First-principles data

PBEsol ΔSCF on r2SCAN+rVV10 geometries gives a surface Mo atom (bonded to 10 Mo, and to O of the adsorbate; level with the adsorbate-free surface's top heavy atom; one of 2 alike) beside reacted SOCl2 (split into S (on Mo), O (on Mo) and 2 × Cl (on Mo)) on pristine molybdenum (110) substrate (surface coverage 0.89 nm⁻²) (remark: other products may be lower) a Mo 3d5/2 core-electron binding energy (CEBE) from EF on a scale anchored to one measured line of 227.84 eV and a molybdenum 3d5/2 core-electron binding energy shift (ΔCEBE) from the same level in the substrate of -0.06 eV.